HSE06+D3 gives AgIn₃As₂Te₂ (space group P4̄m2) a theoretical minimum direct band gap of 0.56 eV, a theoretical E_g (with SOC) of 0.39 eV, a D_calc of 5.99 g/cm3 and a formation energy ΔE_cp relative to the most competing phases of 10 meV/atom.